DFT results

According to DFT (PBE), monoclinic GaN6Sc5 [C2/m] (remark: doubtful: it includes the strain energy of another functional's geometry) has a ΔEf of -1.57 eV per atom.
At the HSE06@PBE level, orthorhombic ordered Sn0.5Ge0.5O2 [Pmn21] (+1.12% [001]/[100] shear strain) shows a calculated direct band gap of 2.366 eV.
According to DFT (PBEsol), monoclinic MgO3Zn2 [Cm] (Cm-type order, 44% pairs of dissimilar atoms) has a lattice parameter a of 11.78 Å, a unit-cell edge length b of 3.259 Å, a cell length c of 7.643 Å, a calculated density of 4.740 g/cc, a nearest-neighbor distance averaged over all atoms of 1.970 Å and a β (conventional cell) of 104.1 °.
At the HSE06@PBE level, orthorhombic AsAuF4 [Cmmm] shows a calculated VBM–CBM gap of 1.71 eV.